Calculated properties

SevenNet-0 (machine-learned potential) gives NbSb2O7F (Cmmm) (remark: doubtful: the cell and its end members may not have kept one structure) an E_mix (ref. Sb3O7F and Nb3O7F, both Cmmm) of 43.07 meV atom⁻¹.